* Cs7Cd3Br13 (I4/mcm): HSE06 electronic permittivity 2.93, refractive index 1.71, birefringence 0.027, reflectance below the gap 0.069, electronic polarisability 82.4 Å³ per formula unit
* PuCs<sub>2</sub>Cl<sub>6</sub> (P-3m1): r2SCAN+rVV10 and HSE06 electronic permittivity 2.95, ionic permittivity 3.11, refractive index 1.72, birefringence 0.044, reflectance below the gap 0.070, electronic polarisability 26.6 Å³ per formula unit; vs experiment: refractive index = 1.699 (at 589 nm, least principal value)
* RhLaBa<sub>3</sub>O<sub>6</sub> (R-3c): HSE06 electronic permittivity 4.41, refractive index 2.10, birefringence 0.126, reflectance below the gap 0.126, electronic polarisability 23.4 Å³ per formula unit
* gamma-Cu<sub>3</sub>SbS<sub>3</sub>: r2SCAN electronic permittivity 9.29, ionic permittivity 2.47, refractive index 3.05, birefringence 0.352, reflectance below the gap 0.256, electronic polarisability 23.5 Å³ per formula unit
* CdBeSi<sub>2</sub>P<sub>4</sub> (I-4): HSE06 electronic permittivity 8.85, refractive index 2.97, birefringence 0.025, reflectance below the gap 0.247, electronic polarisability 26.1 Å³ per formula unit
* Ba<sub>2</sub>As<sub>2</sub>O<sub>7</sub> (P-1): r2SCAN electronic permittivity 2.99, ionic permittivity 6.23, refractive index 1.73, birefringence 0.037, reflectance below the gap 0.071, electronic polarisability 17.4 Å³ per formula unit
* Li<sub>2</sub>SiF<sub>6</sub> (P321): r2SCAN electronic permittivity 1.93, ionic permittivity 4.12, refractive index 1.39, birefringence 0.007, reflectance below the gap 0.027, electronic polarisability 4.90 Å³ per formula unit
* AgSrSeF (P4/nmm): HSE06 electronic permittivity 4.93, refractive index 2.22, birefringence 0.246, reflectance below the gap 0.144, electronic polarisability 10.9 Å³ per formula unit
* Co<sub>3</sub>Ca<sub>2</sub>O<sub>8</sub> (P-1): HSE06 electronic permittivity 5.90, refractive index 2.43, birefringence 0.705, reflectance below the gap 0.174, electronic polarisability 21.3 Å³ per formula unit
* MoGaSrO<sub>5</sub> (C2/c): HSE06 electronic permittivity 4.99, refractive index 2.23, birefringence 0.560, reflectance below the gap 0.145, electronic polarisability 14.7 Å³ per formula unit
* BaSiB2Se6 (P1): HSE06 electronic permittivity 6.16, refractive index 2.48, birefringence 0.094, reflectance below the gap 0.181, electronic polarisability 34.5 Å³ per formula unit
* MgKAs (P4/nmm): HSE06 electronic permittivity 5.92, refractive index 2.43, birefringence 0.280, reflectance below the gap 0.174, electronic polarisability 11.7 Å³ per formula unit
* Ba4As2O (I4mm): HSE06 electronic permittivity 7.30, refractive index 2.70, birefringence 0.050, reflectance below the gap 0.211, electronic polarisability 36.8 Å³ per formula unit
* TiHfF<sub>6</sub> (R-3m): r2SCAN+U and HSE06 electronic permittivity 2.12, ionic permittivity 2.51, refractive index 1.46, birefringence 0.013, reflectance below the gap 0.035, electronic polarisability 9.12 Å³ per formula unit
* K3LiIrO4 (C2/c): r2SCAN and HSE06 electronic permittivity 3.24, ionic permittivity 6.06, refractive index 1.80, birefringence 0.175, reflectance below the gap 0.082, electronic polarisability 15.0 Å³ per formula unit
* double perovskite Ba2MnMoO6 (Fm-3m): HSE06 electronic permittivity 4.71, refractive index 2.17, birefringence 0.000, reflectance below the gap 0.136, electronic polarisability 18.2 Å³ per formula unit